PBEsol+D3(BJ) gives Mg2SeIBr (C2/m) an energy of mixing from Mg2SeI2 and Mg2SeBr2 in the P-3m1 structure of 0.607 meV/atom.